At the PBEsol level, Pu₂Zn₃Pd [R3̄m] (remark: not the ground state) shows a mass density of 12.27 g/cm3, an average nearest-neighbour interatomic distance of 2.801 Å, a lattice constant a of 5.284 Å, a c-axis length of 13.28 Å, an avg. distance from Zn to its 6 NNs of 2.657 Å and an avg. distance from Pd to its 6 NNs of 2.688 Å. According to r²SCAN, CoRu₂PtNi₃ [Imm2] has a theoretical bandgap of 0.00 eV.